First-principles data

## cubic MgYPdAu (#216), (110) slab, film 11.9 angstroms in thickness
WC results
N(E) within ~0.2 eV of EF: 0.622 states/eV per atom